Calculated properties

ZrO2:(In,Nb) in the polar Pca2₁ phase, on 12.5% and 12.5% of cation sites respectively, stress-free, one quasi-random Zr24In4Nb4O64 cell
functional: DFT-r2SCAN
remark: not checked against measurements
ε_∞ (mean): 5.14

Ge-doped tetragonal ZrO2 (P42/nmc) with 6.25% of the cation sites substituted, stress-free, one quasi-random Zr30Ge2O64 cell
functional: DFT-HSE06
remark: not checked against measurements
ε_∞ (mean): 4.67

polar orthorhombic (Pca21) ZrO2 with V on 12.5% of the cation sites and N on 6.25% of the anion sites, stress-free, one quasi-random Zr28V4O60N4 cell
functional: DFT-r2SCAN
remark: not checked against measurements; the polar phase is strongly distorted; a more distorted form of the stress-free polar phase is lower
ε_∞ (mean): 5.36

tetragonal (P42/nmc) Hf0.5Zr0.5O2 with Ca on 6.25% of the cation sites and compensating vacancies on 3.12% of the O sites, clamped to the polar phase's (111) plane at 0% biaxial strain, in its own lowest orientation, one quasi-random Hf15Zr15Ca2O62 cell
functional: DFT-r2SCAN
remark: not checked against measurements; the tetragonal cell is distorted, and is tetragonal only on average
ε_∞ (mean): 4.76

Ce-doped m-Hf0.5Zr0.5O2 (P21/c), 12.5 cat% Ce, stress-free, one quasi-random Hf14Zr14Ce4O64 cell
functional: r²SCAN+rVV10
remark: not checked against measurements
ε_∞ (mean): 4.97

Y-Ta co-doped m-ZrO2 (P21/c), 12.5 cat% Y and 12.5 cat% Ta, stress-free, one quasi-random Zr24Y4Ta4O64 cell
functional: DFT-r2SCAN
remark: not checked against measurements
ε_∞ (mean): 4.83

Ge-doped tetragonal Hf0.5Zr0.5O2 (P42/nmc) with 25% of the cation sites substituted, stress-free, one quasi-random Hf12Zr12Ge8O64 cell
functional: DFT (LDA)
remark: not checked against measurements; the tetragonal cell is distorted, and is tetragonal only on average; the cell is held, and may deform if free; the atoms moved further after the cell was relaxed, which leaves some stress
ε_∞ (mean): 5.16

Ti-doped m-Hf0.5Zr0.5O2 (P21/c), 3.12 cat% Ti, stress-free, one quasi-random Zr16Hf15TiO64 cell
functional: DFT (LDA)
remark: not checked against measurements
ε_∞ (mean): 5.22

P21/c-phase HfO2 doped with molybdenum (12.5% of cation sites), charge-balanced by cation vacancies (6.25% of cation sites), stress-free, one quasi-random Hf26Mo4O64 cell
functional: r²SCAN+rVV10
remark: not checked against measurements
ε_∞ (mean): 4.87

HfO2:Sm (18.8 cat%) in the monoclinic P21/c phase with compensating V_O on 4.69% of sites, stress-free, one quasi-random Hf26Sm6O61 cell
functional: DFT-PBEsol
remark: not checked against measurements
ε_∞ (mean): 4.80

monoclinic (P21/c) HfO2 with La on 6.25% of the cation sites and F on 3.12% of the anion sites, stress-free, one quasi-random Hf30La2O62F2 cell
functional: DFT-r2SCAN
remark: not checked against measurements
ε_∞ (mean): 4.47

Te-doped m-Hf0.5Zr0.5O2 (P21/c), 12.5 cat% Te, stress-free, one quasi-random Hf14Zr14Te4O64 cell
functional: DFT-r2SCAN
remark: not checked against measurements
ε_∞ (mean): 4.94

monoclinic (P21/c) ZrO2 with Lu on 6.25% of the cation sites and Ta on 6.25% of the cation sites, stress-free, one quasi-random Zr28Lu2Ta2O64 cell
functional: DFT-HSE06
remark: not checked against measurements
ε_∞ (mean): 4.51

Lu-Ta co-doped m-Hf0.5Zr0.5O2 (P21/c), 3.12 cat% Lu and 3.12 cat% Ta, stress-free, one quasi-random Hf15Zr15LuTaO64 cell
functional: r²SCAN+rVV10
remark: not checked against measurements
ε_∞ (mean): 4.75

Hf0.5Zr0.5O2:Fe (6.25 cat%) in the monoclinic P21/c phase with compensating V_O on 1.56% of sites, stress-free, one quasi-random Hf15Zr15Fe2O63 cell
functional: DFT (LDA)
remark: not checked against measurements
ε_∞ (mean): 5.31

polar orthorhombic (Pca21) Hf0.5Zr0.5O2 with Gd on 12.5% of the cation sites and compensating vacancies on 3.12% of the O sites, (111) film at +2% biaxial strain, one quasi-random Hf14Zr14Gd4O62 cell
functional: DFT-r2SCAN
remark: not checked against measurements; the polar phase is strongly distorted
ε_∞ (mean): 4.72